Computed values

PET-OMat-S+D3(BJ) (machine-learned potential) gives ilmenite-type zinc metatitanate (R-3) a volume of 10.5 Å^3/atom. PBE0 gives tetragonal PbMg₂H₆ (P4/mmm) a volume of 12.7 Å^3/atom. mBEEF gives HfMnCuRh (F-43m) a volume of 15.3 Å^3/atom. r²SCAN predicts that monoclinic TaMoIr₁₀ (C2/m) has a volume of 14.5 Å^3/atom.